DFT results

| formula | symmetry | theory | remark | energy of mixing ΔE_mix (reference states: YbAuIn2 and YbAgIn2, both in space group Cmcm) [meV atom⁻¹] |
|---|---|---|---|---|
| Yb2AgAuIn4 | Amm2 | AM05 | doubtful: it includes the strain energy of another functional's geometry | 2.845 |